DFT results

With r2SCAN, we obtain for orthorhombic La5PdAu2 intermetallic in Pbam an unscreened Drude plasma energy of 2.38 eV, a lowest principal unscreened plasma frequency of 2.05 eV, a ħω of the lowest plasmon of 11.43 eV, a localized surface plasmon resonance quality factor −ε1/ε2 at 633 nm of 0.64, a solar absorptance at zero transmittance of 35 % and a luminous transmittance T_lum for a 10 nm thin film of 33 %.
Calculations on La2YGa4 in Immm with r2SCAN yield an unscreened Drude plasma energy of 2.71 eV, a lowest principal unscreened plasma frequency of 1.67 eV, a ħω of the lowest plasmon of 12.90 eV, a solar absorptance at zero transmittance of 49 %, a luminous transmittance T_lum for a 10 nm thin film of 25 % and a spectral width of the indefinite-permittivity range of 0.00 eV.
With r2SCAN, we obtain for Mg5In6Bi in Immm an unscreened Drude plasma energy of 6.46 eV, a lowest principal unscreened plasma frequency of 5.92 eV, a ħω of the lowest plasmon of 11.54 eV, a localized surface plasmon resonance quality factor −ε1/ε2 at 633 nm of 1.7, a solar absorptance at zero transmittance of 15 % and a luminous transmittance T_lum for a 10 nm thin film of 15 %.
With r2SCAN, we obtain for tetragonal Nb6MoCr intermetallic in I4/mmm an unscreened Drude plasma energy of 6.44 eV, a lowest principal unscreened plasma frequency of 5.44 eV, a ħω of the lowest plasmon of 10.68 eV, a localized surface plasmon resonance quality factor −ε1/ε2 at 633 nm of 0.09, a solar absorptance at zero transmittance of 32 % and a luminous transmittance T_lum for a 10 nm thin film of 17 %.
Calculations on tetragonal NiCu intermetallic in P4/nmm with r2SCAN yield an unscreened Drude plasma energy of 6.49 eV, a lowest principal unscreened plasma frequency of 6.33 eV, a ħω of the lowest plasmon of 4.85 eV, a width of the transparent region above the plasmon frequency of 0.00 eV, a localized surface plasmon resonance quality factor −ε1/ε2 at 633 nm of 0.78 and a solar absorptance at zero transmittance of 28 %.
Calculations on orthorhombic strontium platinum germanide Sr2Pt3Ge5 in Ibam with r2SCAN yield an unscreened Drude plasma energy of 3.39 eV, a lowest principal unscreened plasma frequency of 3.15 eV, a ħω of the lowest plasmon of 13.74 eV, a localized surface plasmon resonance quality factor −ε1/ε2 at 633 nm of 0.20, a solar absorptance at zero transmittance of 42 % and a luminous transmittance T_lum for a 10 nm thin film of 31 %.
With r2SCAN, we obtain for orthorhombic Ba3Au3Zn2 intermetallic in Cmcm an unscreened Drude plasma energy of 2.55 eV, a lowest principal unscreened plasma frequency of 2.25 eV, a ħω of the lowest plasmon of 7.42 eV, a localized surface plasmon resonance quality factor −ε1/ε2 at 633 nm of 0.66, a solar absorptance at zero transmittance of 39 % and a luminous transmittance T_lum for a 10 nm thin film of 40 %.
Calculations on tetragonal Ni2PdGa2 intermetallic in P4/mbm with r2SCAN yield an unscreened Drude plasma energy of 4.66 eV, a lowest principal unscreened plasma frequency of 4.48 eV, a ħω of the lowest plasmon of 14.16 eV, a localized surface plasmon resonance quality factor −ε1/ε2 at 633 nm of 0.23, a solar absorptance at zero transmittance of 41 % and a luminous transmittance T_lum for a 10 nm thin film of 36 %.
With r2SCAN, we obtain for tetragonal Ca2YSn9 intermetallic in P4/mmm an unscreened Drude plasma energy of 5.69 eV, a ħω of the lowest plasmon of 13.49 eV, a localized surface plasmon resonance quality factor −ε1/ε2 at 633 nm of 1.3, a solar absorptance at zero transmittance of 20 %, a luminous transmittance T_lum for a 10 nm thin film of 18 % and a spectral width of the indefinite-permittivity range of 0.00 eV.
With r2SCAN, we obtain for tetragonal lanthanum palladium tin germanide La2Pd3SnGe4 in P-4m2 an unscreened Drude plasma energy of 3.90 eV, a lowest principal unscreened plasma frequency of 1.82 eV, a ħω of the lowest plasmon of 13.42 eV, a solar absorptance at zero transmittance of 43 %, a luminous transmittance T_lum for a 10 nm thin film of 24 % and a spectral width of the indefinite-permittivity range of 0.00 eV.
Calculations on tetragonal SrSc4Zn5 intermetallic in P4/mmm with r2SCAN yield an unscreened Drude plasma energy of 3.67 eV, a lowest principal unscreened plasma frequency of 1.71 eV, a ħω of the lowest plasmon of 12.63 eV, a localized surface plasmon resonance quality factor −ε1/ε2 at 633 nm of 0.01, a solar absorptance at zero transmittance of 46 % and a luminous transmittance T_lum for a 10 nm thin film of 29 %.
Calculations on PuZn2 in Fd-3m with r2SCAN yield an unscreened Drude plasma energy of 2.49 eV, a ħω of the lowest plasmon of 12.75 eV, a localized surface plasmon resonance quality factor −ε1/ε2 at 633 nm of 0.59, a solar absorptance at zero transmittance of 34 %, a luminous transmittance T_lum for a 10 nm thin film of 23 % and a mean imaginary part of the interband dielectric function from 800 to 2500 nm of 58.
Calculations on NiIr3 in I4/mmm with r2SCAN yield an unscreened Drude plasma energy of 5.64 eV, a lowest principal unscreened plasma frequency of 4.46 eV, a localized surface plasmon resonance quality factor −ε1/ε2 at 633 nm of 0.59, a solar absorptance at zero transmittance of 23 %, a luminous transmittance T_lum for a 10 nm thin film of 10 % and a spectral width of the indefinite-permittivity range of 0.00 eV.
Calculations on orthorhombic SrNiSn4 intermetallic in Cmcm with r2SCAN yield an unscreened Drude plasma energy of 4.78 eV, a lowest principal unscreened plasma frequency of 4.59 eV, a ħω of the lowest plasmon of 13.23 eV, a localized surface plasmon resonance quality factor −ε1/ε2 at 633 nm of 0.67, a solar absorptance at zero transmittance of 29 % and a luminous transmittance T_lum for a 10 nm thin film of 21 %.
With r2SCAN, we obtain for rhombohedral Y3Rh7Cu2 intermetallic in R-3m an unscreened Drude plasma energy of 3.06 eV, a lowest principal unscreened plasma frequency of 1.79 eV, a ħω of the lowest plasmon of 10.31 eV, a localized surface plasmon resonance quality factor −ε1/ε2 at 633 nm of 0.38, a solar absorptance at zero transmittance of 33 % and a luminous transmittance T_lum for a 10 nm thin film of 19 %.
Calculations on tetragonal La2CaGeN in P4/mmm with r2SCAN yield an unscreened Drude plasma energy of 3.37 eV, a lowest principal unscreened plasma frequency of 3.21 eV, a ħω of the lowest plasmon of 7.02 eV, a solar absorptance at zero transmittance of 59 %, a luminous transmittance T_lum for a 10 nm thin film of 35 % and a spectral width of the indefinite-permittivity range of 0.00 eV.
Calculations on orthorhombic CaAg2Zn10 intermetallic in Fmmm with r2SCAN yield an unscreened Drude plasma energy of 6.14 eV, a lowest principal unscreened plasma frequency of 5.67 eV, a ħω of the lowest plasmon of 10.24 eV, a localized surface plasmon resonance quality factor −ε1/ε2 at 633 nm of 1.2, a solar absorptance at zero transmittance of 21 % and a luminous transmittance T_lum for a 10 nm thin film of 23 %.
With r2SCAN, we obtain for tetragonal SrLaIn6 intermetallic in P4/mmm an unscreened Drude plasma energy of 5.73 eV, a lowest principal unscreened plasma frequency of 5.68 eV, a ħω of the lowest plasmon of 11.58 eV, a localized surface plasmon resonance quality factor −ε1/ε2 at 633 nm of 1.2, a solar absorptance at zero transmittance of 24 % and a luminous transmittance T_lum for a 10 nm thin film of 24 %.
With r2SCAN+rVV10, we obtain for orthorhombic lanthanum tin phosphide La5Sn2P2 in Cmce an unscreened Drude plasma energy of 1.76 eV, a lowest principal unscreened plasma frequency of 1.57 eV, a ħω of the lowest plasmon of 13.56 eV, a solar absorptance at zero transmittance of 55 %, a luminous transmittance T_lum for a 10 nm thin film of 35 % and a spectral width of the indefinite-permittivity range of 0.00 eV.
Calculations on ScRu2Si in P4/mmm with r2SCAN yield an unscreened Drude plasma energy of 5.44 eV, a lowest principal unscreened plasma frequency of 5.31 eV, a ħω of the lowest plasmon of 1.24 eV, a width of the transparent region above the plasmon frequency of 0.00 eV, a solar absorptance at zero transmittance of 50 % and a luminous transmittance T_lum for a 10 nm thin film of 31 %.
With r2SCAN, we obtain for cubic manganese palladium sulfide Mn5PdS8 in F-43m an unscreened Drude plasma energy of 2.08 eV, a ħω of the lowest plasmon of 20.28 eV, a solar absorptance at zero transmittance of 59 %, a luminous transmittance T_lum for a 10 nm thin film of 45 % and a mean imaginary part of the interband dielectric function from 800 to 2500 nm of 15.
With r2SCAN, we obtain for Cu6AgGa in P-6m2 an unscreened Drude plasma energy of 7.23 eV, a lowest principal unscreened plasma frequency of 6.79 eV, a ħω of the lowest plasmon of 10.93 eV, a localized surface plasmon resonance quality factor −ε1/ε2 at 633 nm of 1.9, a solar absorptance at zero transmittance of 22 % and a luminous transmittance T_lum for a 10 nm thin film of 35 %.
With r2SCAN, we obtain for orthorhombic La3Mg3In8 intermetallic in Immm an unscreened Drude plasma energy of 3.00 eV, a lowest principal unscreened plasma frequency of 2.53 eV, a ħω of the lowest plasmon of 11.63 eV, a localized surface plasmon resonance quality factor −ε1/ε2 at 633 nm of 0.09, a solar absorptance at zero transmittance of 38 % and a luminous transmittance T_lum for a 10 nm thin film of 18 %.
With r2SCAN, we obtain for hexagonal SrIr3Al2 intermetallic in P6/mmm an unscreened Drude plasma energy of 5.45 eV, a lowest principal unscreened plasma frequency of 3.52 eV, a ħω of the lowest plasmon of 16.52 eV, a localized surface plasmon resonance quality factor −ε1/ε2 at 633 nm of 1.2, a solar absorptance at zero transmittance of 31 % and a luminous transmittance T_lum for a 10 nm thin film of 37 %.
With r2SCAN, we obtain for La2Sc2Sn2O in I4/mmm an unscreened Drude plasma energy of 1.93 eV, a lowest principal unscreened plasma frequency of 1.46 eV, a ħω of the lowest plasmon of 13.27 eV, a solar absorptance at zero transmittance of 56 %, a luminous transmittance T_lum for a 10 nm thin film of 35 % and a spectral width of the indefinite-permittivity range of 0.00 eV.
With r2SCAN, we obtain for tetragonal yttrium nickel rhodium boride YNiRh2B in P4/mmm an unscreened Drude plasma energy of 1.98 eV, a lowest principal unscreened plasma frequency of 1.49 eV, a ħω of the lowest plasmon of 14.07 eV, a solar absorptance at zero transmittance of 44 %, a luminous transmittance T_lum for a 10 nm thin film of 15 % and a spectral width of the indefinite-permittivity range of 0.00 eV.
With r2SCAN, we obtain for orthorhombic Y3NiRu intermetallic in Pmmn an unscreened Drude plasma energy of 2.73 eV, a lowest principal unscreened plasma frequency of 2.45 eV, a ħω of the lowest plasmon of 13.51 eV, a localized surface plasmon resonance quality factor −ε1/ε2 at 633 nm of 0.06, a solar absorptance at zero transmittance of 43 % and a luminous transmittance T_lum for a 10 nm thin film of 22 %.
With r2SCAN, we obtain for tetragonal Zr4MoAl3 intermetallic in P4/mmm an unscreened Drude plasma energy of 2.24 eV, a lowest principal unscreened plasma frequency of 1.52 eV, a ħω of the lowest plasmon of 16.24 eV, a solar absorptance at zero transmittance of 41 %, a luminous transmittance T_lum for a 10 nm thin film of 16 % and a spectral width of the indefinite-permittivity range of 0.00 eV.
With r2SCAN, we obtain for orthorhombic LiSr4Ag3 intermetallic in Pmm2 an unscreened Drude plasma energy of 3.54 eV, a lowest principal unscreened plasma frequency of 2.87 eV, a ħω of the lowest plasmon of 4.30 eV, a width of the transparent region above the plasmon frequency of 0.00 eV, a localized surface plasmon resonance quality factor −ε1/ε2 at 633 nm of 1.5 and a solar absorptance at zero transmittance of 29 %.
Calculations on orthorhombic YNi6Zn6 intermetallic in Immm with r2SCAN yield an unscreened Drude plasma energy of 3.96 eV, a lowest principal unscreened plasma frequency of 2.82 eV, a ħω of the lowest plasmon of 13.79 eV, a localized surface plasmon resonance quality factor −ε1/ε2 at 633 nm of 0.56, a solar absorptance at zero transmittance of 33 % and a luminous transmittance T_lum for a 10 nm thin film of 28 %.
Calculations on orthorhombic SrAu3Zn2 intermetallic in Cmcm with r2SCAN yield an unscreened Drude plasma energy of 4.23 eV, a lowest principal unscreened plasma frequency of 3.41 eV, a ħω of the lowest plasmon of 8.11 eV, a localized surface plasmon resonance quality factor −ε1/ε2 at 633 nm of 0.58, a solar absorptance at zero transmittance of 33 % and a luminous transmittance T_lum for a 10 nm thin film of 26 %.
With r2SCAN, we obtain for Eu2AgSi3 in Fddd an unscreened Drude plasma energy of 1.32 eV, a lowest principal unscreened plasma frequency of 0.97 eV, a ħω of the lowest plasmon of 13.47 eV, a solar absorptance at zero transmittance of 57 %, a luminous transmittance T_lum for a 10 nm thin film of 30 % and a spectral width of the indefinite-permittivity range of 0.00 eV.